Within r²SCAN+rVV10, TlLaZrO4 (P4/nmm) is found to have a magnetization M of 0.00 μB/atom.
ErNa3O8V2 (P21/c, No. 14) was studied in DFT-r2SCAN (remark: 4f moments left out), where its magnetization M equals 0.00 μB/atom.
Bi2PbSe4 (R-3m, No. 166) was studied in vdW-DF-cx, where its magnetization M equals 0.00 μB/atom.
Within DFT-r2SCAN, CoSiTm (Pnma, No. 62) (remark: 4f moments left out) is found to have a magnetization M of 0.00 μB/atom.
Cu4LaZn8 (I4/mmm, No. 139) was studied in DFT-r2SCAN, where its magnetization M equals 0.00 μB/atom.
Within r²SCAN+rVV10, ordered Hg0.25Cd0.75S (I-42m, No. 121) is found to have a magnetization M of 0.00 μB/atom.
Within DFT-r2SCAN, As4Mn (C2/m, No. 12) is found to have a magnetization M of 0.00 μB/atom.
As2S4Sr (P1, No. 1) was studied in DFT-r2SCAN, where its magnetization M equals 0.00 μB/atom.
double perovskite Ba2NiO6W was studied in DFT-r2SCAN, where its magnetization M equals 0.00 μB/atom.
BaCl2O6 (Fdd2, No. 43) was studied in DFT-HSE06, where its magnetization M equals 0.00 μB/atom.
GaPt5Si (P4/mmm, No. 123) was studied in DFT-r2SCAN, where its magnetization M equals 0.00 μB/atom.
Within r²SCANh, Sr8LuHf7N16 (C2/m) is found to have a magnetization M of 0.00 μB/atom.
Mg16P32SiSn15 (I-4, No. 82) was studied in r²SCANh, where its magnetization M equals 0.00 μB/atom.
Within r²SCAN+rVV10, Ga2La2Si (Cmcm, No. 63) (remark: the magnetic order is undecided) is found to have a magnetization M of 0.10 μB/atom.
Within DFT-r2SCAN, Pd5InAl2 (I4/mmm) is found to have a magnetization M of 0.00 μB/atom.
Within DFT-r2SCAN, MnAl2Ge (Cmcm) is found to have a magnetization M of 0.00 μB/atom.
Al7AsO48Si16 (P1, No. 1) was studied in r²SCAN+rVV10, where its magnetization M equals 0.00 μB/atom.
CaAg24Mg7F48 (P-1) was studied in DFT-r2SCAN (remark: the magnetic order is undecided), where its magnetization M equals 0.10 μB/atom.
Within DFT-r2SCAN, Mg3Pt2Y4 (P2/m, No. 10) is found to have a magnetization M of 0.00 μB/atom.
Within HSE06+D3, ZnAlSbTe (Pmn21) is found to have a magnetization M of 0.00 μB/atom.
Ba3O7Zr2 (I4/mmm, No. 139) was studied in r²SCAN+rVV10, where its magnetization M equals 0.00 μB/atom.
rutile O2Sn was studied in r²SCANh, where its magnetization M equals 0.00 μB/atom.
ordered Mg0.8Zn0.2O (I4/m, No. 87) was studied in HSE06+D3, where its magnetization M equals 0.00 μB/atom.
Within r²SCAN+rVV10, Dy3InSe2 (Immm, No. 71) (remark: 4f moments left out) is found to have a magnetization M of 0.00 μB/atom.
CdK2Sb2Sr (Pmc21, No. 26) was studied in DFT-r2SCAN, where its magnetization M equals 0.00 μB/atom.
Na2VO3 (Pnma) was studied in DFT-r2SCAN (remark: the magnetic order is undecided), where its magnetization M equals 0.17 μB/atom.
ScAg2 (I4/mmm) was studied in r²SCAN+rVV10, where its magnetization M equals 0.00 μB/atom.
HfN2Tm (P4/mmm, No. 123) was studied in DFT-r2SCAN (remark: 4f moments left out), where its magnetization M equals 0.00 μB/atom.
N6Sc8Ti (R-3, No. 148) was studied in r²SCAN+rVV10, where its magnetization M equals 0.00 μB/atom.
Within DFT-r2SCAN, C2STh2 (C2/c, No. 15) is found to have a magnetization M of 0.00 μB/atom.
Within DFT-r2SCAN, CdMn31N32 (I4/mmm, No. 139) is found to have a magnetization M of 0.07 μB/atom.
C3Nb3Ti (Pm-3m, No. 221) was studied in DFT-r2SCAN, where its magnetization M equals 0.00 μB/atom.